DFT results

Formula  Case  Method  Remark  ¹⁷O C_Q [MHz]
low-density amorphous structure of InGaZnO4 at 5.53 grams per cubic centimetre  O atom (bonded to 2 Ga and 1 Zn at 1.86 to 1.90 Å), non-defective cell, melt-quench realization 6  HSE06 on r2SCAN geometries  such values missed their lab check; a learned potential made the glass  4.94